First-principles data

When Sb2InP3(11-20) surface (space group P-6m2, #187) (7.0 Å film) is calculated with DFT (PBE), the γ_surf is 0.14 J m-2. We ran HSEsol on Ag2HgSiTe4(100) surface (space group I-42m, #121) (12.6 Å film) and found that its calculated bandgap energy is 1.43 eV.